AlB2P2As [C2] was studied in DFT (PBEsol), where its polycrystalline longitudinal elastic wave velocity vl equals 8.285 km s⁻¹, its S-wave velocity of the polycrystalline material equals 5.014 km s⁻¹ and its Debye temperature from elastic constants equals 672.4 K.
W_Al (4-fold site) in theta-Al2O3 (1-in-12 replacement) was studied in DFT (PBEsol) (remark: doubtful: two programs disagree under PBEsol), where its largest on-site spin moment equals 1.410 Bohr magnetons.
Ca_Y (next to 3 As and 3 Bi) in As2Bi3SbY6 [P-1] (1-in-18 replacement) was studied in hybrid DFT (HSE06), where its near-Fermi-level density of states (DOS, window half-width ≈ 0.4 eV) equals 0.137 states/eV per atom.
Within PET-MAD-S 1.6 (machine-learned potential), F6TaZn [Immm] is found to have an average volume per atom of 16.0 Å³/atom.
Within DFT (r2SCAN), SiZr2 [P-62m] is found to have a near-Fermi-level density of states (DOS, window half-width ≈ 0.2 eV) of 0.619 states/eV per atom.
The (10-10) surface of Sc3RhAl3Sn2 [P-62m] (18.0 Å film) was studied in hybrid DFT (HSE06), where its work function Φ equals 3.79 eV.
Within DFT (PBEsol), the (10-10) surface of C14 TiZn2 [P63/mmc] (13.0 Å film) is found to have a theoretical electronic band gap of 0.00 eV.
NdO8Sc3 [Cm] was studied in GAM, where its average volume per atom equals 12.1 Å³/atom.
Within hybrid DFT (HSE06), the (100) surface of La2Rh2Pd [Immm] (6.9 Å film) is found to have a work function Φ of 3.02 eV.
Within DFT (r2SCAN), an Ag5Cu3(11-20) slab [R3m] (t_film = 5.6 Å) (remark: doubtful: the k-mesh, or the interpolation on it, may be too coarse) is found to have a work function Φ of 4.16 eV.
Within hybrid DFT (HSE06), a BaGa4Pd2Rh(11-20) slab [R-3m] (t_film = 8.5 Å) is found to have a work function Φ of 3.76 eV.
Within hybrid DFT (HSE06), a BeCs2O2(010) slab [C2/m] (t_film = 5.9 Å) is found to have a valence band maximum below the vacuum level of 3.55 eV.
CdHg3Te7Zn3 [R3m] was studied in hybrid DFT (HSE06), where its a equals 4.513 Å and its c-axis lattice parameter equals 77.60 Å.
Cu substituting for Mg in MgZn3SSe3 [Cm] (1 in 4) was studied in DFT (r2SCAN), where its a equals 14.72 Å, its cell length b equals 3.985 Å, its c-axis lattice parameter equals 6.883 Å, its average bond length at the dopant site (4 nearest neighbors) equals 2.380 Å and its relative change in volume per atom equals -1.600 %.
Hf3Zr2C5 [I4/mmm] was studied in DFT (r2SCAN), where its a equals 3.302 Å and its c-axis lattice parameter equals 23.34 Å.
Within r²SCAN+rVV10, Pd_Co in CoIrMn6 [P-6m2] (1-in-6 replacement) is found to have a near-Fermi-level density of states (DOS, window half-width ≈ 0.4 eV) of 1.018 states/eV per atom.